## Ir2ZnGa in Fm-3m, Si substituting for Ga, 1 in 8
HSE results
density of states within about 0.4 eV of the Fermi level: 0.195 states/eV per atom